First-principles data

When Ir2Si (space group P-62m) is calculated with MS2, the density of states within about 0.2 eV of the Fermi level is 0.885 states/eV per atom.
When Hf4Mo (space group I4/m) is calculated with vdW-DF3-opt1, the density of states within about 0.2 eV of the Fermi level is 1.200 states/eV per atom.
When C2MoV2 (space group R-3m) is calculated with PBEsol, the density of states within about 0.2 eV of the Fermi level is 0.748 states/eV per atom, the shear modulus (Hill average) is 139.6 GPa, the Young's modulus (Hill average) is 354.5 GPa, the elastic constant C11 is 488.9 GPa, the elastic constant C12 is 127.2 GPa and the elastic constant C13 is 162.1 GPa.
When CsCl-type RuSi (space group Pm-3m) (-3.6% uniaxial strain along [111]) is calculated with HSE06, the density of states within about 0.2 eV of the Fermi level is 0.111 states/eV per atom, the energy relative to the unstrained cell is 12.59 meV/atom and the uniaxial stress, positive in tension is -8.877 GPa.
We ran PBEsol on C2Hf3Si2Ti (space group P3m1) and found that its density of states within about 0.2 eV of the Fermi level is 0.325 states/eV per atom, its shear modulus (Hill average) is 112.8 GPa, its Young's modulus (Hill average) is 277.7 GPa, its elastic constant C11 is 297.9 GPa, its elastic constant C12 is 87.90 GPa and its elastic constant C13 is 118.5 GPa.
We ran PBEsol on Co2GeRhY2 (space group C2/m) and found that its density of states within about 0.2 eV of the Fermi level is 0.869 states/eV per atom.
When W3Mo5 (space group C2) is calculated with HSE06, the density of states within about 0.2 eV of the Fermi level is 0.427 states/eV per atom.
When Co2NiRu5 (space group I4/mmm) is calculated with r2SCAN, the density of states within about 0.2 eV of the Fermi level is 1.165 states/eV per atom, the spin polarisation near the Fermi level is -3.85 % and the largest spin moment on one atom is 1.619 μB.
When Bi2Ga2InP (space group P3m1) is calculated with PBEsol, the density of states within about 0.2 eV of the Fermi level is 0.162 states/eV per atom, the shear modulus (Hill average) is 18.50 GPa, the Young's modulus (Hill average) is 48.85 GPa, the elastic constant C11 is 69.22 GPa, the elastic constant C12 is 32.93 GPa and the elastic constant C13 is 28.79 GPa.
When Cd3S3SeSn (space group R3m) is calculated with BEEF-vdW, the density of states within about 0.2 eV of the Fermi level is 0.084 states/eV per atom.
We ran mBEEF on AgLaSi (space group I4_1md) (+2.4% equibiaxial strain in (001)) and found that its density of states within about 0.2 eV of the Fermi level is 0.602 states/eV per atom, its energy relative to the unstrained cell is 8.967 meV/atom and its mean in-plane stress, positive in tension is 2.579 GPa.
When ordered Hf0.2Zr0.8 (space group I4/m) is calculated with r2SCAN, the density of states within about 0.2 eV of the Fermi level is 1.419 states/eV per atom, the Drude plasma energy (mean over directions) is 5.350 eV, the Drude plasma energy (in the basal plane) is 5.363 eV, the Drude plasma energy (along c) is 5.325 eV, the resistivity times mean free path, ρλ (mean over directions) is 7.828 10⁻¹⁶ Ω m² and the resistivity times mean free path, ρλ (in the basal plane) is 7.837 10⁻¹⁶ Ω m².
When CaMgAuAl (space group Cmc21) is calculated with optB88-vdW, the density of states within about 0.2 eV of the Fermi level is 0.431 states/eV per atom.
We ran r2SCAN on La2Ag2Al (space group Immm) (on the lattice of Ca2Ag2Al) and found that its density of states within about 0.2 eV of the Fermi level is 0.919 states/eV per atom.
When AgGaSSe (space group C2/m) is calculated with r2SCAN, the density of states within about 0.2 eV of the Fermi level is 0.595 states/eV per atom.
When CoTa2 (space group I4/mcm) is calculated with SCAN, the density of states within about 0.2 eV of the Fermi level is 0.869 states/eV per atom.
We ran AM05 on CoPdAg2In (space group P3m1) and found that its density of states within about 0.2 eV of the Fermi level is 1.270 states/eV per atom, its spin polarisation near the Fermi level is -69.77 % and its largest spin moment on one atom is 1.818 μB.
When Mo2IrCuAl2 (space group F222) is calculated with PBEsol, the density of states within about 0.2 eV of the Fermi level is 0.440 states/eV per atom, the shear modulus (Hill average) is 60.24 GPa, the Young's modulus (Hill average) is 164.9 GPa, the Drude plasma energy (mean over directions) is 3.642 eV, the resistivity times mean free path, ρλ (mean over directions) is 16.82 10⁻¹⁶ Ω m² and the Poisson's ratio (Hill average) is 0.368.
When AgGaZr (space group P-6m2) is calculated with LDA (VWN), the density of states within about 0.2 eV of the Fermi level is 0.701 states/eV per atom and the mean Fermi velocity is 3.711 10⁵ m/s.
When Ge5C3 (space group Cm) is calculated with PBEsol, the density of states within about 0.2 eV of the Fermi level is 0.124 states/eV per atom.
We ran HSEsol on MoN2Ti (space group I4_1/amd) (in the unit cell of TiNbN2) and found that its density of states within about 0.2 eV of the Fermi level is 0.496 states/eV per atom.
We ran r2SCAN on Bi4GeHg2Sn (space group I-4) and found that its density of states within about 0.2 eV of the Fermi level is 0.155 states/eV per atom.
We ran AM05 on AuCaInLa (space group F-43m) and found that its density of states within about 0.2 eV of the Fermi level is 0.617 states/eV per atom and its mean Fermi velocity is 5.015 10⁵ m/s.
We ran HSE06 on Mg5Sr (space group P6/mmm) (in the unit cell of SrIn5) and found that its density of states within about 0.2 eV of the Fermi level is 0.459 states/eV per atom.
When CGe2Si (space group Pmm2) (+3% equibiaxial strain in (001)) is calculated with sX-LDA, the density of states within about 0.2 eV of the Fermi level is 0.180 states/eV per atom and the mean Fermi velocity is 9.919 10⁵ m/s.
When NbTiGe (space group I4/mmm) is calculated with vdW-DF-cx, the density of states within about 0.2 eV of the Fermi level is 0.646 states/eV per atom.
When AgCoV4 (space group P4/mmm) (in the unit cell of Ti4CoAg) is calculated with r2SCAN, the density of states within about 0.2 eV of the Fermi level is 0.968 states/eV per atom, the spin polarisation near the Fermi level is 51.65 % and the largest spin moment on one atom is 1.702 μB.
When RhPdO2 (space group R-3m) (-1% uniaxial strain along [11-20]) is calculated with OFR2, the density of states within about 0.2 eV of the Fermi level is 0.157 states/eV per atom, the mean Fermi velocity is 5.567 10⁵ m/s, the energy relative to the unstrained cell is 0.499 meV/atom and the uniaxial stress, positive in tension is -1.385 GPa.
We ran HSE06 on InY2Zn (space group Fm-3m) (+1.5% equibiaxial strain in (110)) and found that its density of states within about 0.2 eV of the Fermi level is 0.531 states/eV per atom, its mean Fermi velocity is 4.631 10⁵ m/s, its energy relative to the unstrained cell is 4.328 meV/atom and its mean in-plane stress, positive in tension is 1.869 GPa.
We ran HSE06 on Au3Cu (space group Pm-3m) (+1% equibiaxial strain in (110)) (remark: doubtful: the k-mesh, or the interpolation on it, may be too coarse) and found that its density of states within about 0.2 eV of the Fermi level is 0.278 states/eV per atom and its mean Fermi velocity is 9.912 10⁵ m/s.
We ran PBEsol on Al5Ir4W (space group P4/mmm) and found that its density of states within about 0.2 eV of the Fermi level is 0.421 states/eV per atom, its shear modulus (Hill average) is 103.8 GPa, its Young's modulus (Hill average) is 271.3 GPa, its elastic constant C11 is 333.9 GPa, its elastic constant C12 is 207.8 GPa and its elastic constant C13 is 179.4 GPa.
We ran rVV10 on HfPt2Se4Te2 (space group P-3m1) (remark: doubtful) and found that its density of states within about 0.2 eV of the Fermi level is 0.316 states/eV per atom.